Simulation summary

r2SCAN run on CdSe (0001) covered by Gd₃Si₅ finished: interface energy per unit area = -1.18 J m⁻²
r2SCAN run on ZnS (110) covered by Ag finished: interface energy per unit area = 1.04 J m⁻²
r2SCAN run on GaP (110) covered by TiC finished: interface energy per unit area = 0.437 J m⁻²
r2SCAN run on Ti2AlN on BeTe(001) finished: interface energy per unit area = -0.189 J m⁻²
r2SCAN run on GaSb (110) covered by WSi₂ finished: interface energy per unit area = 1.89 J m⁻²
r2SCAN run on ZnS (001) covered by YAs finished: interface energy per unit area = -0.579 J m⁻²
r2SCAN run on Au on Si(111) finished: interface energy per unit area = 0.468 J m⁻²
r2SCAN run on InGaAs₂ (001) covered by TiGe₂ finished: interface energy per unit area = 0.994 J m⁻²
r2SCAN run on BeTe (110) covered by Hf₃Si₂ finished: interface energy per unit area = 1.06 J m⁻²
r2SCAN run on Ge (100) covered by Sb finished: interface energy per unit area = 0.453 J m⁻²
r2SCAN run on gold–cobalt interface finished: interface energy = 0.851 J m⁻², ideal work of separation = 2.42 J m⁻²
r2SCAN run on BAs (001) covered by C₄₉-TiSi₂ finished: interface energy per unit area = 0.595 J m⁻²
r2SCAN run on Ni3Si on Si(110) finished: interface energy per unit area = 0.649 J m⁻²
r2SCAN run on SiGe (100) covered by Sb finished: interface energy per unit area = 0.626 J m⁻²
r2SCAN run on SiGe (110) covered by Os finished: interface energy per unit area = 1.25 J m⁻²
r2SCAN run on Lu3Si5 on SiGe(110) finished: interface energy per unit area = 0.615 J m⁻²
r2SCAN run on In₂AsP (001) covered by Ba finished: interface energy per unit area = -3.07 J m⁻²
r2SCAN run on ZnS (110) covered by Tb finished: interface energy per unit area = -5.02 J m⁻²
r2SCAN run on GaP (100) covered by ScSi finished: interface energy per unit area = -0.727 J m⁻²
r2SCAN run on Ni2Ge on InAs(110) finished: interface energy per unit area = 0.985 J m⁻²
r2SCAN run on CdSe (101̄0) covered by Pt finished: interface energy per unit area = 0.810 J m⁻²
r2SCAN run on Ge (100) covered by Bi finished: interface energy per unit area = 0.487 J m⁻²
r2SCAN run on In₂AsP (110) covered by TiGe₂ finished: interface energy per unit area = 0.977 J m⁻²
r2SCAN run on Si (100) covered by TaSi₂ finished: interface energy per unit area = 1.56 J m⁻²
r2SCAN run on InAs (100) covered by W finished: interface energy per unit area = 1.74 J m⁻²
r2SCAN run on Si (110) covered by Pt₂Si finished: interface energy per unit area = 0.602 J m⁻²
r2SCAN run on W on BAs(110) finished: interface energy per unit area = 2.10 J m⁻²
r2SCAN run on NbC on InGaAs2(110) finished: interface energy per unit area = 0.828 J m⁻²
r2SCAN run on ZnS (110) covered by MoSi₂ finished: interface energy per unit area = 1.88 J m⁻²
r2SCAN run on La5Si3 on Si(111) finished: interface energy per unit area = 0.145 J m⁻²
r2SCAN run on Si (100) covered by Mo₃Si finished: interface energy per unit area = 1.53 J m⁻²
r2SCAN run on Ba on Ge(110) finished: interface energy per unit area = -1.33 J m⁻²